DFT results

Q: What does r2SCAN+rVV10 give for monoclinic Cu(NH<sub>3</sub>)<sub>2</sub>Br in C2/c?
A: The formation energy relative to the convex hull is 21 meV atom⁻¹, the atomization energy per atom is 3.36 eV per atom and the volumetric mass density is 2.71 g cm⁻³.